Calculations on ordered ZnSn₀.₂₅Ge₀.₂₅Si₀.₅N₂ (P1, no. 1) (-3% uniaxial strain along [100]) with DFT-PBE yield a reciprocal of the direction-averaged inverse hole effective mass of 0.715 m_0, a ΔE vs. the undeformed cell of 10.19 meV atom⁻¹ and a tension-positive uniaxial stress of -9.094 GPa.

With DFT-PBEsol, we obtain for a two-dimensional structure of Cl₂I₂MnPb a reciprocal of the direction-averaged inverse hole effective mass of 1.910 m_0 and a maximum atom-resolved spin moment of 4.406 μ_B.

Calculations on ordered Al₀.₂₅Ga₀.₇₅BNP (P-6m2, no. 187) (+2% biaxial strain in the (0001) plane) with optB88-vdW (remark: doubtful) yield a reciprocal of the direction-averaged inverse hole effective mass of 0.274 m_0.

With PBEsol+U, we obtain for 4H-zinc sulfide (P6₃mc, no. 186) (-0.75% biaxial strain in the (0001) plane) a reciprocal of the direction-averaged inverse hole effective mass of 0.435 m_0. Measurements on unstrained ZnS (phase not stated) find a hole mass of 0.59 m_e.

With DFT-PBE, we obtain for ordered Hg₀.₅Mg₀.₅S₀.₇₅Se₀.₂₅ (P3m1, no. 156) a reciprocal of the direction-averaged inverse hole effective mass of 0.239 m_0, an isotropic shear modulus μ (Hill approximation) of 16.55 GPa, an E_VRH of 44.73 GPa, a c11 of 74.68 GPa and a c12 of 42.89 GPa.

Calculations on a two-dimensional structure of ordered SnGePI₀.₅Br₀.₅ (+0.75% biaxial strain in its plane) with DFT-PBEsol (remark: doubtful) yield a reciprocal of the direction-averaged inverse hole effective mass of 0.575 m_0.

Calculations on delafossite CuO₂Rh (-1.6% uniaxial strain along [1-100]) with DFT (r2SCAN) (remark: doubtful) yield a reciprocal of the direction-averaged inverse hole effective mass of 2.059 m_0.

With DFT-PBEsol, we obtain for yavapaiite-type BaO₈P₂Sn (remark: doubtful) a reciprocal of the direction-averaged inverse hole effective mass of 2.326 m_0.